DFT results

[r2SCAN+rVV10] TiN(100) surface, no adsorbates or surface termination groups, reaction SiHCl3 → SiHCl2* + Cl* (dissociative adsorption), 1.16 nm² cell: Bader charge of the reacting Ti atom at the transition state = 1.86 e, Bader charge of the reacting N atom at the transition state = -2.16 e, Bader charge of the reacting Si atom at the transition state = 2.96 e, Bader charge of the reacting Cl atom at the transition state = -0.74 e